Calculations on Nb2GaC MAX phase [P63/mmc] with DFT-LDA (remark: doubtful: it includes the strain energy of another functional's geometry) yield a formation enthalpy of -0.61 eV/atom. With DFT (PBEsol), we obtain for Y4SbP3 [Pm-3m] a formation enthalpy of -1.47 eV/atom.